| Compound | Symmetry | System | Method | Remark | Result |
|---|---|---|---|---|---|
| the gas-phase oxidative addition Co(CH2CHCH2)(CO)2 + HCl → CoH(CH2CHCH2)Cl(CO)2 | - | - | ωB97M-V//ωB97X-D3(BJ) | - | Eckart-barrier tunneling enhancement factor at the highest saddle point at 100 °C 1.2; Eckart-barrier tunneling enhancement factor at the highest saddle point at 200 °C 1.1; Eckart-barrier tunneling enhancement factor at the highest saddle point at 300 °C 1.1; Eckart-barrier tunneling enhancement factor at the highest saddle point at 400 °C 1.1 |
| adsorbate-free W(100) | - | one impact of a neutral 15 eV He atom, incident along the normal, on a line that passes 0.35 Å from W 1.5 Å below the top and 1.87 Å from W 3.1 Å below the top, slab at 0 K | r2SCAN molecular dynamics | one trajectory, not a mean | He projectile depth at deepest penetration (from the topmost host atom, positive downward) 0.47 Å; shortest distance reached between the projectile and any tungsten atom 1.15 Å; highest recoil energy among the slab's tungsten atoms 0.87 eV |
| sapphire (Al2O3) | - | complex formed by an oxygen self-interstitial and a gallium atom occupying an aluminum lattice site, charge -2, atom: O with 4 Al at 1.87 to 1.92 Å and 4 O at 2.14 to 2.43 Å, part of the defect | r2SCAN | - | QTAIM atomic charge of O in the ground state -1.66 e; Δq_Bader(O) relative to the pristine bulk 0.02 e |
| Σ31 (7-32)[11-2] symmetric tilt grain boundary in fcc Ir | - | - | r2SCAN | not checked against measurements | work of separation of the interface 4.66 J/m² |
| bare Co(0001) slab | - | C atom (in C7H10Pt; bonded to H and 2 C, and to 2 Co of the surface) of reacted Pt(MeCp)Me3 (split into C7H10Pt (on Co) and 2 × CH3 (on Co)), adsorbed at a surface density of 1.19 × 10¹⁴ per cm² | r2SCAN+rVV10 | other products may be lower | r(C-H) 1.13 Å; lower end of the C–C bond-length range 1.47 Å; largest bonded C–C distance 1.48 Å; length of the shortest bond from carbon to surface cobalt 2.15 Å; longest adsorbate–surface C–Co bond 2.23 Å; perpendicular height above the outermost heavy atom of the adsorbate-free substrate 2.0 Å |
| Rh(acetylacetonate)(CO)2 adsorbate on the Rh(211) slab | - | acac: acetylacetonate | RPBE//rev-vdW-DF2 | the same calculation in rev-vdW-DF2 missed its lab check on binding energies; some starts fell apart, so it may be short-lived | Gibbs free energy change on adsorption (harmonic) at 200 °C and 10 Pa -0.32 eV; Gibbs free energy change on adsorption (harmonic) at 300 °C and 10 Pa -0.03 eV; Gibbs free energy change on adsorption (harmonic) at 400 °C and 10 Pa 0.26 eV |
| gaseous NiCl2(PH3)⁺ | - | cation of: dichloro(phosphine)nickel | ωB97M-V//ωB97X-D3(BJ) | - | spin multiplicity of the ground state 2 |
| Si at the Σ9 (114)[1-10] symmetric tilt grain boundary in bcc Mo | - | one solute atom per 0.84 nm² | r2SCAN | only its sign was checked against measurements | Δ(2γ_int) per solute atom in the Rice-Wang model, solute in the as-cleaved position (negative = embrittling) -0.45 eV; solute-induced change in work of separation, without solute migration to a more stable surface site -0.09 J/m² |
| dehydrated a-SiO2 surface carrying free OH groups (1.4 per nm²) alongside strained, exposed Si atoms | - | Hf atom (bonded to 4 O, and to O of the surface) of intact adsorbed Hf(OMe)4, adsorbed at a surface density of 0.69 × 10¹⁴ per cm² | r2SCAN ΔSCF on r2SCAN+rVV10 geometries | its lab check passed, but had no case like this; one small patch, and a learned potential made the glass; the surface is metastable, as it has a lower form; its calibration, in a metal, may not carry over; at best metastable, as a reacted form is lower; less sure for a transition metal in a compound | Hf 4f7/2 XPS peak position on a binding-energy scale zeroed at the adsorbate-free surface's vacuum level and calibrated with one measured line 23.04 eV |
| alpha-quartz GeO2 | P3121 | ruthenium atom occupying a germanium lattice site | r2SCAN | this charge state isn't settled | Bader charge on Ru for defect charge state q = 0 1.77 e |
| otherwise hydrogen-terminated silicon (001)-(2×1) with one germanium atom just below the adsorption site | - | reaction SiHCl3(g) → SiHCl2* + Cl* (dissociative adsorption) at the two atoms of one dimer (bare Si and bare Si), 2.36 nm² slab cell | transition-state theory on r2SCAN+rVV10 | this method missed its lab check on barriers | log₁₀ of the first-order rate constant for reaction from the adsorbed state, in s⁻¹, at 800 °C 11.0 |
| self-trapped holes (a peroxide at charge +2) in amorphous In-Ga-Zn oxide (In:Ga:Zn = 3:1:2) | - | Fermi level at the conduction band minimum, against the perfect film | HISS | a learned potential made the glass; not checked against measurements, and a related check on crystals missed | standard deviation over sites at the top of the valence band of the formation energy (charge +2) 0.29 eV |
| non-polar orthorhombic HfO2 (space group Pbcn) doped with 6.25 cat.% Ti | - | Hf30Ti2O64 SQS supercell, one configuration, matched to the polar phase's (001) plane at -3% biaxial strain, own lowest-energy orientation | PBEsol | not checked against measurements | energy difference from the polar Pca2_1 film, E − E_film(Pca2_1) -25.5 meV per formula unit |
| Si dangling bond (backed by two Si and one Ge) with added H near the interface of HfO2/SiO2 on Si0.5Ge0.5(001) strained to Si | - | 0.6 Å into the Si0.5Ge0.5 from interface 4, lower (001) face of Si0.5Ge0.5 against SiO2 | HSE06 | one site in one model; shallow levels aren't counted; a lower structure may be missing | equilibrium defect charge state across the full band gap of Si0.5Ge0.5 0.00 e |
| the gas-phase silylation Si(OCH3)4 + SiH4 → CH3OSi(OCH3)(SiH3)OCH3 + CH3OH | - | - | ωB97M-V//ωB97X-D3(BJ) | not checked against measurements | singlet TS enthalpy relative to isolated reactants (T = 298 K) 254.5 kJ mol⁻¹ |
| a-In-Zn-O (In:Zn = 1:5) containing an H_i defect | - | - | DD-PBE0 | a learned potential made the glass; not checked against measurements | inter-sample SD of the (+1/-1) defect transition level from each charge state's minimum-energy site (non-hydride configurations excluded at q = -1) 0.19 eV |
| freestanding (110)-oriented film of rocksalt GaN (Fm-3m, 10 cation layers thick) | - | bare surfaces | r2SCAN+rVV10 | not checked against measurements; it may have no barrier to the lower form; only metastable | avg. bond length (cation layer no. 1 from the surface, top/bottom avg.) 2.055 Å; avg. bond length (cation layer no. 2 from the surface, top/bottom avg.) 2.069 Å; avg. bond length (cation layer no. 3 from the surface, top/bottom avg.) 2.112 Å; avg. bond length (cation layer no. 4 from the surface, top/bottom avg.) 2.103 Å; avg. bond length (cation layer no. 5 from the surface, top/bottom avg.) 2.108 Å |
| gas-phase reaction Hf(CH2Ph)Cl3 → HfCl3 + CH2Ph | - | - | CCSD(T)//PBE0-D3(BJ) | not checked against measurements | DH_298 (bond dissociation enthalpy) 284.9 kJ mol⁻¹ |
| a-InGaZnO (In:Ga:Zn = 3:1:1) | - | O atom (bonded to 3 In and 1 Zn at 2.02 to 2.28 Å), quenched structure 3, no defects | HSE06 on r2SCAN geometries | such values missed their lab check; a learned potential made the glass | electric quadrupole coupling constant C_Q of the O-17 nucleus -2.27 MHz |
| single gas-phase pair of neutral Ca and Ti atoms | - | different orbitals for different spins, lowest state found | scalar-relativistic r2SCAN | - | ⟨S**2⟩ at r = 1.8 Å 6.05; ⟨S**2⟩ at r = 2 Å 6.16; ⟨S**2⟩ at r = 2.2 Å 6.30; ⟨S**2⟩ at r = 2.4 Å 6.39 |
| Si | - | arsenic on a lattice site, 1×10²⁰ cm⁻³ of defects in the +1 charge state, neglecting phonon-carrier scattering | PBEsol (partly with r2SCAN force constants) + T-matrix and Boltzmann transport | the same calculation in r2SCAN missed its lab check on dopants that give free carriers | phonon thermal conductivity kph at 300 K for a Casimir length of 20 nm 12.7 W/mK; phonon thermal conductivity kph at 300 K for a Casimir length of 100 nm 25.3 W/mK; phonon thermal conductivity kph at 300 K for a Casimir length of 1000 nm 43.2 W/mK |
| single gas-phase pair of neutral Y and Ru atoms | - | energetically most favorable electronic state identified | scalar-relativistic r2SCAN | - | highest occupied molecular orbital energy at a separation of 1.3 Å -2.80 eV; highest occupied molecular orbital energy at a separation of 1.4 Å -2.88 eV; highest occupied molecular orbital energy at a separation of 1.5 Å -3.00 eV; highest occupied molecular orbital energy at a separation of 1.6 Å -3.15 eV; highest occupied molecular orbital energy at a separation of 1.8 Å -3.50 eV; highest occupied molecular orbital energy at a separation of 2 Å -3.93 eV |
| adsorbed layer of OH on Al-terminated Al3Ti(110) | - | simulation cell of 1.4 nm² in the surface plane | rev-vdW-DF2 | the surface itself rearranges; at best metastable in rev-vdW-DF2; may be far too high, as forms that rebuild the surface were set aside | φ (coverage 17.1 nm⁻²) 2.08 eV; q_Bader per adsorbate (average, 17.1 nm⁻²) -0.92 e |
| dissociative (e,2e) reaction of gas-phase RuH2Cl2 leading to atomic Cl and rearranged RuH2Cl⁺ | - | - | ωB97M-V//ωB97X-D3(BJ) | not checked against measurements; a ground state's spin is unsure | reaction threshold energy from thermochemistry at 0 K 11.86 eV |